First-principles data

At the r2SCAN on r2SCAN+rVV10 geometries level, a surface N atom (bonded to 3 Ga, and to Al of the adsorbate; level with the adsorbate-free surface's top heavy atom) beside reacted AlMe2(OiPr) (split into C4H10AlO (on Ga and N) and CH3 (on Ga)) on bare GaN(10-10) surface (coverage 1.01 per nm²) (remark: other products may be lower) shows a Bader atomic charge q(N) in the electronic ground state of -1.81 e and a q_Bader(N) with the core hole (hole charge included) of -1.45 e.